At the DFT (r2SCAN) level, Zn on Si's site in diamond cubic Si in Fd-3m (remark: the spin is unsure) shows a unpaired electrons (charge -1) of 1, a unpaired electrons (charge -2) of 0.0, a local moment on the Zn atom (charge 0, in its PAW sphere) of 0.17 μB and a local moment on the Zn atom (charge -1, in its PAW sphere) of 0.08 μB.
According to HSE06+D3(BJ), an O vacancy with added 2 H near the interface of amorphous SiO2 on monolayer MoS2 (1.8 Å into the amorphous SiO2 from interface 1) (remark: one site in one model; includes a wider rearrangement of the stack; not checked against measurements) has a binding energy (positive if bound) relative to 2 free H atoms (Fermi level at the VBM of monolayer MoS2) of 5.27 eV.
At the r²SCAN on r²SCAN+rVV10 geometries level, an N atom (in C8H27HfN4; bonded to 2 C and Hf) of reacted Hf(NMe2)4 (turned into C8H27HfN4 (with H3 from the slab, on O)) on TiN(111) with a mixed O/OH termination (O:OH = 2:1) filling all sites of the next N layer (θ = 0.62 nm⁻²) (remark: an idealized termination; other products may be lower) shows a Bader charge of N (ground state) of -1.27 e.
According to optB88-vdW//rev-vdW-DF2, the reaction 11/3 Ni2Al3(s) + Ni(tmeda)Cl2(g) → 2/3 AlCl3(s) + 25/3 NiAl(s) + 2 AlN(s) + 2 C(s) + 4 CH4(g) (tmeda: tetramethylethylenediamine) (remark: this method missed its lab check, putting depositions too far uphill) has an electronic reaction energy of -10.26 eV, a reaction free energy with each gas at 1 bar (200 °C) of -12.66 eV, a reaction free energy with each gas at 1 bar (300 °C) of -13.06 eV and a reaction free energy with each gas at 1 bar (400 °C) of -13.47 eV.
According to a collision-limit estimate on ωB97M(2)//PBE0-D3(BJ), the gas-phase reaction In(NMe2)3 → In(NMe2)2 + NMe2 (remark: not checked against measurements) has a log10 of an upper bound on the high-pressure rate constant in s⁻¹ (300 °C) of -1.3 and a log10 of an upper bound on the high-pressure rate constant in s⁻¹ (400 °C) of 1.9.
At the rev-vdW-DF2 level, a bilayer of GaSe-type Ga2SSe (Se-Ga-Ga-S from the bottom) on HfS2 sliding from AbC AccA to AbC BaaB stacking (sites lettered from the bottom, anions in capitals, strained to a common lattice) (remark: not checked against measurements) shows a lattice constant of 3.654 Å, a change in the electrostatic potential step (vacuum above minus below) of -70.1 mV and a switchable 2D polarization (half the magnitude of the change in the vertical dipole per area) of 0.310 pC/m.
According to RPBE//rev-vdW-DF2, the reaction Pt(CH3)3Cp(g) + 16 N2O(g) → Pt(s) + 8 CO2(g) + 7 H2(g) + 16 N2(g) (remark: this method missed its lab check, putting depositions too far uphill) has an electronic reaction energy of -38.02 eV, a reaction free energy with each gas at 1 bar (200 °C) of -48.81 eV, a reaction free energy with each gas at 1 bar (300 °C) of -50.67 eV and a reaction free energy with each gas at 1 bar (400 °C) of -52.57 eV.
At the HSE06 on r²SCAN geometries level, an O atom (bonded to 4 Zn; 3.10 Å from the defect) at an O vacancy with one H 3.9 Å away (charge -1; as H on metal; the missing O was bonded to 1 In and 3 Zn; the metals nearest to the vacant site are In at 1.7 Å, Zn at 1.8 Å, In at 2.4 Å, In at 2.5 Å and Zn at 3.2 Å) in amorphous In-Zn mixed oxide with a molar In-to-Zn ratio of 1:2 (remark: such values missed their lab check; a learned potential made the glass; it may ionize in a larger cell; metals trap two of the electrons, and in HSE06 such forms are almost never as stable as charge +1; includes a lasting rearrangement of the glass) shows a quadrupole coupling C_Q of ¹⁷O of -3.42 MHz.
At the PBE0-D3(BJ)//ωB97X-D3(BJ) level, the reactant complex of the gas-phase abstraction Nb((CH3)3CN)(N(CH3)2)3 + OH → Nb((CH3)3CN)(CH3NCH2)(N(CH3)2)2 + H2O (spin-1/2 state) (remark: not checked against measurements) shows an enthalpy at 298 K relative to the separated reactants of -200.6 kJ/mol.
According to HISS + transition-state theory with a kT/h prefactor, an oxygen vacancy close to the interface between SiO2 and the polar faces of 4H-SiC (model 3) (0.6 Å into the amorphous SiO2 from interface 2, the C face, (000-1), of 4H-SiC against SiO2, total charge 0, reaction: Si-C + H2 → Si-H + H-C) (remark: one path at one site in one model; may include a change elsewhere in the stack; not checked against measurements) has a log10 of the zero-point-corrected forward rate per second (at 125 °C) of -25.3, a log10 of the zero-point-corrected forward rate per second (at 400 °C) of -9.4, a log10 of the zero-point-corrected reverse rate per second (at 125 °C) of -18.5 and a log10 of the zero-point-corrected reverse rate per second (at 400 °C) of -5.4.
According to RPBE//r²SCAN+rVV10, the etch step Cl2(g) → 2 Cl (each on 1 Ta) (Cl2 breaking its Cl-Cl bond) on bare cubic TaN(100), distorted (1.54 nm² supercell) (remark: not checked against measurements; its electronic state is in doubt; the ideal slab's distortion is peculiar to this cell) has a reaction energy (from the separated reactants to the product) of -4.51 eV.
At the rev-vdW-DF2//r²SCAN+rVV10 level, a neutral Sn atom on Ga's site in (2×2) reconstruction of clean GaAs(111)B (1.66 nm² supercell) (remark: r2SCAN+rVV10 missed its lab check) shows a segregation energy from the sixth atomic layer to the second atomic layer (negative if favourable) of -0.23 eV and a segregation energy from the sixth atomic layer to the fourth atomic layer (negative if favourable) of -0.07 eV.